With hybrid DFT (HSE06), we obtain for BeZnCd2S2Se2 (Pm) (remark: doubtful: it includes the strain energy of another functional's geometry) an E_mix (ref. BeCdSSe and ZnCdSSe, both Pmc21) of 10.44 meV/atom.